formula, symmetry, functional, remark, polycrystalline transverse sound velocity [km/s], θ_D from the mean sound velocity [K]
IrPtCo6Si4, "Pm, no. 6", MACE-MPA-0 (machine-learned potential), -, 2.867, 422.6
YLu3As2SbBi, "Pm, no. 6", PET-OMat-S (machine-learned potential), -, 2.131, 236.6
MnFeIr4Ga8, "C2/m, no. 12", PET-OMat-S (machine-learned potential), -, 1.970, 265.8
Nb3Ir5, "Amm2, no. 38", DFT (PBEsol), -, 3.002, 403.0
MoW3S6, "Pm, no. 6", SevenNet-l3i5 (machine-learned potential), -, 2.191, 286.4
Mn4Co3Ni, I4/mmm, DFT (PBEsol), -, 3.567, 526.9
Cd2Mg5ZnTe8, "Amm2, no. 38", PET-OMat-S (machine-learned potential), -, 1.717, 176.6
Ca2Pd2Al4SiGe, Amm2, PET-MAD-S 1.6 (machine-learned potential), -, 3.134, 390.6
Pd8TeS, "P-4, no. 81", SevenNet-l3i5 (machine-learned potential), -, 1.735, 229.4
Sr3CaPt2Pd, R3m, DFT (r2SCAN), -, 1.728, 191.1
Ba2Mg2Au2Si3Ge, "C2, no. 5", PET-MAD-S 1.6 (machine-learned potential), -, 2.557, 299.4
Ta3TiCo12, Immm, EAM (force field), -, 2.506, 362.1
RbKGe2H6, Pm, PET-OMat-S+D3(BJ) (machine-learned potential), -, 1.771, 226.4
Ni6Co5Pt, "Pm, no. 6", EAM (force field), -, 2.585, 385.6
Ca10N4SeS3, P1, SevenNet-0 (machine-learned potential), -, 3.265, 390.3
Cd4S2TeSe, "I-4, no. 82", PET-OMat-S+D3(BJ) (machine-learned potential), -, 1.619, 178.7
Ti8Co3Ni, "C2/m, no. 12", EAM (force field), -, 2.513, 339.0
Mn6Fe6Co2Ni, "Cm, no. 8", MACE-MPA-0 (machine-learned potential), -, 2.995, 447.6
CrRh4, "I4/m, no. 87", DFT (PBEsol), -, 3.699, 517.4
MoWS3, "Pm, no. 6", SevenNet-l3i5 (machine-learned potential), -, 2.328, 303.6
HfTi4W, Cmmm, PET-MAD-S 1.6 (machine-learned potential), -, 2.246, 286.1
InAlGaBP4, "Pm, no. 6", DFT (PBEsol), -, 3.611, 446.8
CdHg4S2Se3, "Cm, no. 8", PET-MAD-S 1.6 (machine-learned potential), -, 1.370, 151.3
Sr3Hg2SnGe, "C2/c, no. 15", PET-MAD-S 1.6 (machine-learned potential), -, 1.808, 189.9
CaY2Se4, "Imma, no. 74", DFT (PBEsol), -, 2.564, 280.8
FePtCo2Mn8, Pm, PET-OMat-S (machine-learned potential), -, 3.022, 424.4
Sc2TaBC, "C2, no. 5", DFT (r2SCAN), -, 3.710, 490.6
TaMo5W3, "Imm2, no. 44", SevenNet-0 (machine-learned potential), -, 1.428, 191.2
Ca2MgAsSb, Cmc21, DFT (PBEsol), -, 2.653, 291.7
Hf4Ta3NbN4, "I4mm, no. 107", DFT (PBEsol), -, 2.818, 390.1
Rh2BiPS2, P21, MACE-MPA-0+D3(BJ) (machine-learned potential), -, 2.816, 362.3
Mg3HfMn2N6, C2/m, DFT (r2SCAN), not the ground state, 5.005, 768.7